DFT results

formula & space group & system & theory & remark & m$_{e}$* [m0] \\
\hline
AgGaGeSe$_{4}$ & #82 & - & DFT-HSE06 & - & 0.19 \\
W3S2Se2Te2 & P3m1 & at 1.5 GPa & r2SCAN+D3(BJ) & - & 0.58 \\
C$_{34}$H$_{54}$Se$_{2}$ & #2 & - & HSE06+D3 & doubtful & 5.40 \\
C$_{16}$F$_{8}$I$_{2}$ & #14 & at 2 GPa & HSE06+D3(BJ) & doubtful & 2.25 \\
double perovskite Cs$_{2}$NaYBr$_{6}$ & - & - & GLLB-SC & - & 1.15 \\
RbBrF & I4/mmm & - & DFT-PBEsol & - & 1.01 \\
Ba2BiPO2Te3 & Cm & - & DFT-r2SCAN & doubtful & 0.78 \\
Cs$_{2}$HfClBr$_{5}$ & #107 & - & LAK & doubtful & 1.58 \\
Mg$_{2}$AgCl$_{5}$ & #63 & - & DFT-PBEsol & - & 0.42 \\
MgB2GeO6 & R-3 & +3% shear strain between [1-100] and [0001] & DFT-HSE06 & - & 1.02 \\
CsKH$_{2}$I$_{4}$ & #97 & - & DFT-HSE06 & - & 0.33 \\
SrCa$_{3}$Zn$_{2}$N$_{2}$As$_{2}$ & #6 & - & GLLB-SC & doubtful & 0.80 \\
β-SnSe & - & +2% uniaxial strain along [001] & r2SCAN+rVV10 & - & 0.20 \\
C$_{4}$H$_{10}$N$_{4}$O$_{2}$ & #14 & +5.4% shear strain between [010] and [001] & rVV10 & doubtful & 2.90 \\
Cd4Zn4Se7Te & Pmm2 & - & DFT-PBEsol & - & 0.06 \\
Pb$_{4}$MgSe$_{4}$Te & #160 & - & LAK & doubtful & 0.28 \\